Q: What does PBE give for PbGe3Si2N8 (space group Pm)?
A: The shortest distance from Pb to its first shell of neighbours is 2.089 Å and the longest distance from Pb to its first shell of neighbours is 2.174 Å.

Q: What does r2SCAN give for ordered PbGe0.25Sn0.75 (space group P2)?
A: The shortest distance from Pb to its first shell of neighbours is 2.788 Å and the longest distance from Pb to its first shell of neighbours is 2.969 Å.

Q: What does PBE give for strontium cadmium lead telluride (Sr4Cd4Pb3Te3) (space group Cm)?
A: The shortest distance from Pb to its first shell of neighbours is 2.928 Å and the longest distance from Pb to its first shell of neighbours is 3.187 Å.

Task: estimate the PBEsol result for SiPbN2F2 (space group Cmmm) (at 7.5 gigapascals) (remark: doubtful).
Answer: shortest distance from Pb to its first shell of neighbours 1.990 Å and longest distance from Pb to its first shell of neighbours 1.990 Å

Q: What does r2SCAN give for barium lead tin oxide (BaPbSn2O6) (space group Amm2) (biaxially strained by -4.5% in the (100) plane) (remark: doubtful)?
A: The shortest distance from Pb to its first shell of neighbours is 2.477 Å and the longest distance from Pb to its first shell of neighbours is 2.477 Å.